Calculated properties

| compound | space group | method | electronic dielectric constant | RI | optical birefringence | R (below Eg) | high-frequency polarizability α∞ [Å³ per formula unit] |
|---|---|---|---|---|---|---|---|
| orthorhombic ScInSe3 | Cmc21, orthorhombic | HSE06 hybrid DFT | 7.53 | 2.74 | 0.520 | 0.217 | 20.9 |